RPBE-D3//r2SCAN+rVV10 predicts that AlMe2(OiPr) adsorbed on α-quartz SiO2(0001) with 9.7 geminal silanols per nm² (not dissociated, surface concentration 0.70E14 cm-2) (remark: the same calculation in r2SCAN+rVV10 missed its lab check; counts from the monomer, though the vapour can be largely dimers) has an Ead (negative values indicate attraction to the surface) of -1.19 eV.